{"formula": "CoSi2(001)/Pca2_1-Hf0.5Zr0.5O2(001)/CoSi2(001) junction in short circuit with Si termination of both electrodes", "case": "8 cation planes thick, ordered alloy, fluorite-type CoSi2 strained to fit the film, abrupt single-domain model, polarization counted from cubic fluorite, planes counted from the interface that the polarization points away from", "xc": "r2SCAN+rVV10", "remark": "not checked against measurements; the electrode is strained by up to 5.1%", "mean cation Bader charge q_Bader in cation plane 7 [e]": 2.66, "mean cation Bader charge q_Bader in cation plane 8 [e]": 2.30}
{"formula": "amorphous 1:3:2 indium-gallium-zinc oxide", "case": "O atom (bonded to 2 Ga and 1 Zn; 3.56 Å from the defect) at an O vacancy holding one H (charge +1; as H on metal; the missing O was bonded to 1 In, 1 Ga and 2 Zn; nearest metals Ga at 1.8 Å, Zn at 1.9 Å, In at 2.4 Å, Zn at 2.6 Å and Ga at 3.6 Å)", "xc": "HSE06 on r2SCAN geometries", "remark": "such values missed their lab check; a learned potential made the glass", "oxygen-17 quadrupolar coupling C_Q [MHz]": 5.95}
{"formula": "CH3OH* → CH3* + OH* reaction on silicon-terminated MnP-type RhSi(011) (axes b < a < c)", "xc": "rev-vdW-DF2", "remark": "not checked against measurements", "ΔE_rxn (species adsorbed separately) [eV]": -1.67}
{"formula": "parallel bilayer of PtSe2 sliding from AbC AbC to AbC BcA stacking", "case": "stacking sequence read from the bottom up, capital letters denote anions", "xc": "DFT-LDA", "remark": "not checked against measurements", "lattice parameter fixed to that of the isolated monolayer [Å]": 3.679}
{"formula": "gaseous FeOCl", "case": "name: chlorooxoiron", "xc": "ωB97X-D3(BJ)", "remark": "a ground state's spin is unsure", "mode 1 harmonic frequency (4 modes sorted low to high) [cm⁻¹]": 66, "mode 2 harmonic frequency (4 modes sorted low to high) [cm⁻¹]": 67, "mode 3 harmonic frequency (4 modes sorted low to high) [cm⁻¹]": 412, "mode 4 harmonic frequency (4 modes sorted low to high) [cm⁻¹]": 925}
{"formula": "Mo(110) with no preadsorbed species", "case": "band of the symmetric Mo-N stretch of NH2 bonded to two Mo (mixed with the skeletal bend at Mo bonded to 10 Mo and N; one mode per cell) at the reacting site after the step NH3 → NH2* + H* (NH3 dissociates at a bond to H), 1.1 nm² supercell", "xc": "GGA-PBEsol", "remark": "the product may have lower forms", "mean bond distance of the stretching bonds [Å]": 2.153}
{"formula": "gas-phase ion-pair formation e⁻ + Rh(acac)(C2H4) → Rh(acac)⁻ + C2H4⁺ + e⁻", "case": "acac: acetylacetonato", "xc": "B2GP-PLYP-D3(BJ)//ωB97X-D3(BJ)", "remark": "not checked against measurements; a ground state's spin is unsure", "reaction threshold energy from thermochemistry at 0 K [eV]": 11.85}
{"formula": "a-InGaZnO4 model prepared by cooling at 270 K/ps", "case": "O atom (bonded to 1 In and 3 Zn at 1.90 to 2.27 Å), quenched structure 3, no defects", "xc": "HSE06 on r2SCAN geometries", "remark": "such values missed their lab check; a learned potential made the glass", "oxygen-17 quadrupolar coupling C_Q [MHz]": 1.43}
{"formula": "gas-phase dissociation SnH(NMe2) → SnH + NMe2", "xc": "B2GP-PLYP-D3(BJ)//ωB97X-D3(BJ)", "remark": "not checked against measurements", "dissociation energy at 0 K [eV]": 2.79}
{"formula": "Si2N2O", "sg": "Cmc21", "case": "C on N's site next to interstitial H, charge -1, spin 1/2, about C1 symmetry, nucleus: O with 2 Si at 1.60 to 1.64 Å, 2.34 Å from the atom with the most spin", "xc": "HSE", "remark": "this charge is never the stable one", "¹⁷O A-tensor eigenvalue of smallest magnitude [MHz]": -33.9, "intermediate-magnitude principal value of the ¹⁷O hyperfine tensor [MHz]": -34.1, "principal component of A(¹⁷O) with the largest absolute value [MHz]": -57.3, "core-polarization contribution to the ¹⁷O isotropic hyperfine coupling constant [MHz]": 5.61}
{"formula": "product complex of the gas-phase ligand exchange InCp + Al(CH3)3 → In(CH3) + Al(CH3)2Cp", "case": "S = 0", "xc": "ωB97X-D3(BJ)", "In–C separation for the bond that undergoes scission in the reaction [Å]": 3.32, "In-C Mayer bond order (bond broken by the reaction)": 0.04, "Al–C separation for the bond that undergoes scission in the reaction [Å]": 2.09, "Al-C Mayer bond order (bond broken by the reaction)": 0.77, "separation of the indium and carbon atoms between which the reaction forms a bond [Å]": 2.61, "MBO(In–C) for the bond formed during the reaction": 0.32}
{"formula": "gas-phase DEA channel CF2CFCF2 + e⁻ → C2F3⁻ + CF2", "case": "parent molecule: pentafluoroallyl radical", "xc": "ωB97M-V//ωB97X-D3(BJ)", "remark": "not checked against measurements", "reaction threshold energy from thermochemistry at 0 K [eV]": 0.85}
{"formula": "ZrO2", "sg": "P42/nmc", "case": "interstitial Fe", "xc": "DD-RSH-CAM", "remark": "a lower state may be missing; less sure for a partly filled d or f shell; this method missed its lab check", "(+3/+5) defect level above the top of the valence band [eV]": 2.43, "(+3/+5) defect level below the bottom of the conduction band [eV]": 4.24, "(+2/+3) defect level above the top of the valence band [eV]": 3.50, "(+2/+3) defect level below the bottom of the conduction band [eV]": 3.17, "(+1/+2) defect level above the top of the valence band [eV]": 4.78, "(+1/+2) defect level below the bottom of the conduction band [eV]": 1.89}
{"formula": "cubic Sc2O3", "sg": "Ia-3", "case": "N on O's site, in its lowest form at each charge", "xc": "HSE", "remark": "not checked against measurements", "minimum principal component of the elastic dipole tensor, charge state -1, Fermi level at the valence band maximum (positive for expansion) [eV]": 3.0, "middle eigenvalue of the elastic dipole tensor, charge state -1, EF at the valence band maximum (positive for lattice expansion) [eV]": 3.3, "largest elastic dipole eigenvalue at charge -1, Fermi energy at the valence-band maximum (positive if the lattice expands) [eV]": 4.8}
{"formula": "gas-phase reaction ScCl2(NiPr2) → ScCl2 + NiPr2", "xc": "a collision-limit estimate on PBE0-D3(BJ)", "remark": "not checked against measurements", "upper limit of log10 k∞ (k∞ in s⁻¹) at 200 °C": -21.7, "upper limit of log10 k∞ (k∞ in s⁻¹) at 300 °C": -14.5, "upper limit of log10 k∞ (k∞ in s⁻¹) at 400 °C": -9.4}
{"formula": "GeAsSe", "sg": "Pnna", "case": "interstitial H", "xc": "r2SCAN+rVV10", "r_min(H–As), charge state q = +1 [Å]": 1.50, "r_min(H–As), charge state q = -1 [Å]": 1.57}
{"formula": "O vacancy in the vicinity of the a-InGaZnO4/a-Al2O3 interface", "case": "mixed Al/Ga/Zn coordination (1/1/1), 0.2 Å inside a-InGaZnO4 from interface 1, EF at the top of the a-InGaZnO4 valence band, μ set by molecular O2", "xc": "HISS", "remark": "one site in one model; not checked against measurements", "defect formation energy in charge state +1 [eV]": 1.20, "defect formation energy in charge state 0 [eV]": 3.90}
{"formula": "the gas-phase reaction GeI → Ge + I", "xc": "a collision-limit estimate on PBE0-D3(BJ)", "remark": "not checked against measurements; spin-orbit coupling is treated only roughly", "upper limit of log10 k∞ (k∞ in s⁻¹) at 200 °C": -16.5, "upper limit of log10 k∞ (k∞ in s⁻¹) at 300 °C": -11.2, "upper limit of log10 k∞ (k∞ in s⁻¹) at 400 °C": -7.4}
{"formula": "wurtzite GaN", "case": "iridium at the gallium position (Ir(Ga)), spin state with total moment 2 μB for defect charge 0 and 3 μB for defect charge -1", "xc": "DD-r2SCAN", "remark": "such values missed their lab check", "vertical emission energy for radiative electron capture at charge state 0 [eV]": 0.29, "vertical optical transition energy for electron ionization at q = -1 [eV]": 1.66, "classical (Franck-Condon) emission energy for radiative hole capture at charge -1 [eV]": 2.03, "vertical absorption energy for exciting a valence band electron to the defect at charge 0 [eV]": 3.40}
{"formula": "amorphous 1:1:4 indium-gallium-zinc oxide", "case": "O atom (bonded to 1 Ga and 2 Zn; 2.88 Å from the defect) at an O vacancy holding two H (charge 0; as two H on metals; the missing O was bonded to 4 Zn; nearest metals Zn at 1.9 Å, Zn at 2.0 Å, Zn at 2.1 Å, Zn at 2.1 Å and Zn at 3.7 Å)", "xc": "LAK on r2SCAN geometries", "remark": "such values missed their lab check; a learned potential made the glass; includes a lasting rearrangement of the glass; the sign means little, as η is near 1", "oxygen-17 quadrupolar coupling C_Q [MHz]": -4.61}
{"formula": "the reaction Sc(Me-amd)Cp2* → ScCp2* + Me-amd* on Al/Sc-terminated Al3Sc(111)", "case": "Me-amd: N,N'-dimethylacetamidinate", "xc": "optB88-vdW//rev-vdW-DF2", "remark": "this method puts whole depositions too far uphill", "ΔE_rxn (species adsorbed separately) [eV]": -0.44}
{"formula": "slab model of the tetragonal ZrO2 (101) surface (P42/nmc, free-standing, 6 cation layers)", "case": "indices referred to a 3.6 × 3.6 × 5.2 Å cell, clean surfaces, 2 Y substituting for Zr and 1 O vacancy per 45 Å² surface cell, dopants in the top cation layer", "xc": "one-shot HSE06 on r2SCAN+rVV10 orbitals and geometries", "remark": "not checked against measurements; the k-mesh can miss a band edge", "ionisation potential of the dopant-side surface [eV]": 7.34, "IE (face away from the dopants) [eV]": 7.83, "electron affinity χ on the dopant side [eV]": 1.91, "EA (far face) [eV]": 2.39, "calculated bandgap (counting any surface states) [eV]": 5.44}
{"formula": "HfNBr2(ads) → HfNBr(ads) + Br(ads) on HfN(100) with mixed Hf/N termination", "xc": "r2SCAN+rVV10//rev-vdW-DF2", "remark": "this method puts whole depositions too far uphill; the program warned about an electronic state", "ΔE_rxn (species adsorbed separately) [eV]": 0.28}
{"formula": "diamond cubic Si", "sg": "Fd-3m", "case": "interstitial F next to interstitial O, in its lowest form at each charge", "xc": "r²SCAN", "trace of the relaxation volume tensor for q = -1, EF at the VBM [Å³]": 14.4, "relaxation volume in charge state -1 with the Fermi level at the conduction band minimum [Å³]": 17.2, "dΔE_f/dε for (001) in-plane biaxial strain (positive in tension), q = -1, εF = 0 at the VBM [meV/%]": -110, "dE_f/dε for uniaxial stress ∥ [110] (ε > 0 in tension, q = -1, EF = E_VBM, min. over orientations) [meV/%]": -110, "upper limit over orientations of the formation energy vs. tensile strain slope, uniaxial stress along [110], charge -1, Fermi energy at the valence band edge [meV/%]": 7}